Calculated properties

compound, space group, system, functional, remark, result
low-density amorphous InGaZnO4 (5.53 g/cm³), -, "defect-free, quenched sample 6", LAK ΔSCF on r2SCAN geometries, such values missed their lab check; a learned potential made the glass, change in mean BE(O 1s) − mean BE(In 3d) vs. crystalline In2O3 0.25 eV; Δ(ΔBE) vs. crystalline β-Ga2O3 (mean O 1s BE minus mean Ga 2p BE) -0.14 eV; change in mean BE(O 1s) − mean BE(Zn 2p) vs. crystalline ZnO -0.09 eV
the gas-phase abstraction Ru(EtCp)(dmpd) + OH → Ru(CH3C(CH2)CHC(CH2)CH2)(EtCp) + H2O, -, "dmpd: 2,4-dimethylpentadienyl", PW6B95-D3(BJ)//ωB97X-D3(BJ), the same calculation in ωB97M-V missed its lab check on transition metals' reaction enthalpies, Δ_rH(298 K) -87.5 kJ/mol
the aqueous cleavage of the Si-N bond of Si(NHSiH3)(NH2)2-NH2 (a cluster model of silicon nitride) by water, -, "3 further explicit waters, in pure water, an alternative to the lowest path found, associative path", PBE0-D3(BJ)/SMD//B3LYP-D4, this method missed its lab check; ωB97M-V's Si-N barriers are far below those from measured etch rates, Gibbs free energy of activation ΔG‡ at 25 °C for the greatest climb from the reactants or any previously reached minimum 72.5 kJ/mol
B1 TaC, -, Mn_Ta defect, PBEsol, not checked against measurements, trace of the relaxation volume tensor -3.4 Å^3; solute local moment 2.3 μ_B; defect-induced change in total magnetic moment 2.3 μ_B; slope of the defect formation energy versus biaxial strain in the (001) plane (tensile positive) 123 meV/%; strain derivative of the defect formation energy under uniaxial tension along [100] 53 meV/%
neutral Ar atom interacting with a neutral Mn atom in vacuum, -, "lowest electronic state found, relative to the separate atoms", scalar-relativistic Hartree-Fock, not checked against measurements, interaction energy ΔE_int at 1.8 Å 5.596 eV; interaction energy ΔE_int at 2 Å 3.139 eV; interaction energy ΔE_int at 2.2 Å 1.906 eV; interaction energy ΔE_int at 2.4 Å 1.236 eV; interaction energy ΔE_int at 2.6 Å 0.832 eV; interaction energy ΔE_int at 2.8 Å 0.567 eV
amorphous In-Ga oxide (In:Ga = 1:2), -, "O atom (bonded to 1 In and 3 Ga at 1.88 to 2.34 Å), defect-free, quenched sample 1", r2SCAN, such values missed their lab check; a learned potential made the glass, ¹⁷O quadrupole coupling C_Q (eQV_zz/h) -2.97 MHz; quadrupolar asymmetry parameter η_Q 0.79
clean Cu(111) surface after uptake of 6.1 Cl atoms/nm², -, "reaction HCl(g) → Cl(surface) + 1/2 H2(g), 0.66 nm² cell", rev-vdW-DF2//r2SCAN+rVV10, r2SCAN+rVV10 missed its lab check, mean differential reaction energy over the range from zero to this coverage -1.10 eV
borophosphosilicate glass (BPSG) with 3 B and 2 P atoms per 14 Si atoms (Si28B6P4O75 cell), -, "reaction B-O + HCl → B-Cl + H-O of one molecule with one B-O bond, at one 1.37 Å bond picked for a low transition state, with the attacked B bonded to 3 O, and the leaving O to 1 B and 1 Si at an angle of 127° to the bond", PBE0-D3(BJ) on r2SCAN+rVV10 geometries, the glass is a bond-switching model, computed electronic gap of the cell at k = 0 before the gas molecule enters 7.81 eV; computed E_g(Γ) of the cell in the reactant complex 7.80 eV
gas-phase dissociative electron attachment e⁻ + Ga(NEt2)3 → Ga(NEt2)2 + NEt2⁻, -, -, B2GP-PLYP-D3(BJ)//ωB97X-D3(BJ), not checked against measurements, thermodynamic energy threshold E_thr at 0 K 2.56 eV
polar Pca2₁ phase of Hf0.5Zr0.5O2 with 6.25 cat.% Y and compensating vacancies on 1.56% of O sites, -, "(111) film at -2% biaxial strain, one quasi-random Hf15Zr15Y2O63 cell", r2SCAN+rVV10, not checked against measurements, unit-cell parameter a 5.210 Å; b 5.024 Å; unit-cell parameter c 5.070 Å
the reaction Ir(CH3C(O)CHC(CH2)O)* → Ir* + CH3C(O)CHC(CH2)O* on Si-terminated IrSi(011) (axes b < a < c), -, -, rev-vdW-DF2, "this method missed its lab check; the surface itself rearranges; the barrier may be too low, as DFT didn't follow the whole path; DFT didn't follow the whole path", activation energy (E_a) relative to the adsorbed reactant state 1.05 eV
amorphous In-Ga oxide (In:Ga = 3:1), -, "In atom (bonded to 5 O; 2.62 Å from the defect) at interstitial H (charge -1; as a hydroxyl; nearest metals In at 2.6 Å, In at 2.6 Å, In at 2.6 Å, In at 2.8 Å and In at 3.1 Å)", LAK on r2SCAN geometries, "such values missed their lab check, which had only other elements; a learned potential made the glass; it may ionize in a larger cell; metals trap two of the electrons, and in HSE06 such forms are almost never as stable as charge +1; includes a lasting rearrangement of the glass; the sign means little, as η is near 1", ¹¹⁵In NMR quadrupolar coupling parameter C_Q -102 MHz
wurtzite GaN containing 16.7 at.% boron relative to total cations, -, "(0001) film at -2% biaxial strain, one quasi-random Ga40B8N48 cell", PBEsol, not checked against measurements, "thickness-extensional coupling factor squared, k_t² 0.1 %"
the reaction N2H4* + I* → NH2NH* + HI* on Mo(111), -, -, optB88-vdW//rev-vdW-DF2, the same calculation in rev-vdW-DF2 missed its lab check, "E_TS − E_IS, with the reactants adsorbed separately as the initial state 2.38 eV"
ScAl7N8, "Cm, no. 8", "W_Al defect, an ordered alloy, on the 2a site with 4 N neighbours at a mean 1.91 Å, in the growth that favours it most, with chemical potentials relative to the elements of 0 eV for W and -2.23 eV for Al", r2SCAN with HSE06 band edges, the host itself is unstable; the chemical potentials are unsure; not checked against measurements, E_form at the VBM (q = +2) -2.88 eV; E_form at the VBM (q = +1) -0.30 eV; E_form at the VBM (q = 0) 3.42 eV; E_form at the VBM (q = -1) 7.92 eV; E_form at the VBM (q = -2) 12.78 eV; formation energy for E_F in the middle of the band gap 2.37 eV
a free-standing (110) film of 8 cation layers cut from monoclinic (P21/c) ZrO2, -, bare, one-shot HSE06 on r2SCAN+rVV10 orbitals and geometries, not checked against measurements; the k-mesh can miss a band edge, "average ionization potential of the two surfaces 6.79 eV; depth of the conduction band minimum below the vacuum level, averaged over both faces 1.46 eV; computed bandgap energy (counting any surface states) 5.33 eV"